Calculated properties

PBEsol + spin-orbit coupling gives Ca1 Li1 Pb1 in No. 187 a highest phonon energy of 44 meV.
PBEsol on HSE06 bands gives negative charge carriers (e⁻) in spinel MgCo$_2$O$_4$ a highest phonon energy of 86 meV.
r2SCAN predicts that Ag1 Cu3 in No. 129 has a highest phonon energy of 30 meV.
PBEsol + spin-orbit coupling gives In7 Pt3 in No. 229 a highest phonon energy of 25 meV.
r2SCAN predicts that C1 Nb3 Si1 in No. 63 has a highest phonon energy of 85 meV.
PBEsol + spin-orbit coupling gives Au1 Hf1 Pd1 Pt1 in No. 119 a highest phonon energy of 23 meV.
r2SCAN gives P1 Pd5 Sn1 in No. 123 a highest phonon energy of 39 meV.
PBEsol + spin-orbit coupling gives BaPt2Ga4 in Immm a highest phonon energy of 27 meV.
r2SCAN predicts that SmPtAl in Pnma has a highest phonon energy of 35 meV.
PBEsol + spin-orbit coupling predicts that Ag1 Li2 Sn2 in No. 141 has a highest phonon energy of 41 meV.
r2SCAN gives Pd3In in Pm-3m a highest phonon energy of 26 meV.
r2SCAN gives A15 Mo3Os in Pm-3n a highest phonon energy of 35 meV.
r2SCAN predicts that Nb1 P1 Ti1 in No. 62 has a highest phonon energy of 57 meV.
r2SCAN gives La1 Ru2 Si2 in No. 139 a highest phonon energy of 49 meV.
r2SCAN predicts that Hf2 In5 in No. 127 has a highest phonon energy of 22 meV.
r2SCAN gives Al3 Lu1 Ni2 in No. 191 a highest phonon energy of 52 meV.
r2SCAN gives Ta3 W1 in No. 123 a highest phonon energy of 23 meV.
r2SCAN predicts that Ga1 Si3 Y3 in No. 44 has a highest phonon energy of 50 meV.
r2SCAN predicts that NbO-type WN has a highest phonon energy of 100 meV.
r2SCAN gives NiIrZn2 in P4/mmm a highest phonon energy of 36 meV.
r2SCAN gives Al4 Co1 Ge2 Sc2 in No. 139 a highest phonon energy of 52 meV.
r2SCAN gives CaScPt2 in P4/mmm a highest phonon energy of 35 meV.
r2SCAN predicts that La1 Ni1 P1 in No. 194 has a highest phonon energy of 40 meV.
r2SCAN gives C2 Ni1 Tb1 in No. 38 a highest phonon energy of 170 meV.